crystal	system	theory	smallest distance between an manganese atom and any nickel atom [Å]	smallest distance between an manganese atom and any aluminum atom [Å]	nearest-neighbour Mn–Mn spacing (minimum) [Å]	Bader-analysis charge state of the manganese solute (negative = electrons gained) [e]	change in grain boundary normal expansion with respect to the clean boundary [Å]	m_Mn, magnetic moment of the Mn solute [μ_B]
Al-site Mn in the Σ5 (210)/[001] symmetric tilt GB of NiAl with the CsCl structure	5.45 solute atoms per nm²	r2SCAN	2.50	2.84	2.86	0.56	-0.02	3.75